Simulation summary

Compound, Space group, Case, Functional, Remark, Result
BiLiO6Zr2, "C2/m, no. 12", -, DFT (LDA), doubtful, hole effective mass (harmonic mean over directions) 1.950 m_0
CdSSn4Te4, "R3m, no. 160", -, SevenNet-0 (machine-learned potential), -, lowest zone-center optical phonon frequency (negative if imaginary) -75.03 cm-1
BiBr6CuK2, "Fm-3m, no. 225", on the lattice of K2CuBiI6, DFT-PBE, -, electron effective mass 0.29 m_0
MoW2N3, I4/mmm, -, r²SCAN+SOC, -, volume 10 Å³/atom
ordered Sn0.5Ge0.5Te, "R-3m, no. 166", -, DFT-PBEsol, -, E_form -0.2 eV/atom
ordered Si0.25Ge0.75, "P3m1, no. 156", -, DFT (LDA), -, calculated minimum direct band gap 0.423 eV
O5TaV, "P21/m, no. 11", -1.5% biaxial strain in the (010) plane, DFT (r2SCAN), -, largest Ta–ligand distance in the first coordination shell 2.201 angstrom; out-of-plane strain normal to (010) 1.145 %
Ba3Ni4Sn8, "C2/m, no. 12", -, DFT-PBE, -, unit-cell parameter a 17.56 angstrom; cell parameter along the b axis 6.689 angstrom; unit-cell parameter c 6.458 angstrom; interaxial angle β in the conventional cell 97.60 °
In3GaAs3Bi, Amm2, -, r²SCAN+D3(BJ)-ATM, -, "G_VRH 23.88 GPa; VRH-averaged elastic modulus E 62.24 GPa; Poisson's ratio (Hill) 0.303; isotropic aggregate V_P 3.735 km/s; speed of sound (shear waves, polycrystal) 1.985 km/s; θ_D^el 214.8 K"
PbHfO3, Imma, -, LAK, doubtful: it includes the strain energy of another functional's geometry, E_form -2.9 eV/atom
ordered Al0.5Ga0.5B2N3, "Pm, no. 6", -3% biaxial strain in the (001) plane, DFT (r2SCAN), -, elastic strain energy 30.97 meV per atom; avg. in-plane stress (+ = tension) -22.84 GPa
Hf2N5W2, "C2/m, no. 12", +3% biaxial strain in the (001) plane, DFT (LDA), -, unit-cell parameter a 9.861 angstrom; cell parameter along the b axis 4.358 angstrom; unit-cell parameter c 6.766 angstrom; crystallographic density D_x 12.82 g/cm^3; mean nearest-neighbour distance 2.099 angstrom; shortest center-to-vertex distance in the N coordination polyhedron 2.011 angstrom
FeMn2Te3, "R-3c, no. 167", -1.5% biaxial strain in the (0001) plane, DFT-PBEsol, doubtful, elastic strain energy 3.509 meV per atom
Br3Cs3I3Y, "R3m, no. 160", at 1 GPa, HSE06@PBE, -, calculated minimum direct band gap 4.784 eV
Cd2FeO6Ru, "Cmcm, no. 63", -, DFT (r2SCAN), -, total magnetic moment per atom 0.6 μ_B/atom
MoReS4, "P-3m1, no. 164", -, PBE+D3(BJ), -, volume 17 Å³/atom
Ba3HgCrO6, C2/c, -, PBE+U, -, total magnetic moment per atom 0.2 μ_B/atom
GeHfPd4, "P-6m2, no. 187", -, DFT (r2SCAN), -, calculated E_g 0.0 eV
B2Co3Lu, "P6/mmm, no. 191", on the lattice of LuOs3B2, DFT (r2SCAN), -, total magnetic moment per atom 0.5 μ_B/atom
ordered Ge0.4Si0.6, "C2/m, no. 12", -2% biaxial strain in the (001) plane, GFN1-xTB (tight binding), -, volume 22 Å³/atom
ordered ZrGe0.5Si0.5O4, "C2/m, no. 12", -, LAK, -, calculated E_g 2.0 eV
lithium nickelate, "P4/mmm, no. 123", -0.75% biaxial strain in the (110) plane, SevenNet-0 (machine-learned potential), -, volume 8 Å³/atom
FeMn5Sn2, "Amm2, no. 38", -, DFT-PBEsol, -, electronic DOS in a window of about ±0.2 eV centered on the Fermi energy 0.801 states/eV per atom; near-E_F spin polarization 19.91 %; largest local magnetic moment (spin contribution) 1.615 μ_B
L1₁-ordered CuPt, -, -, LAK, -, volume 14 Å³/atom